Calculated properties

DFT-PBEsol gives Ba2Ru2AuB2 (I4/mmm) an atomic volume of 21 Å3/atom.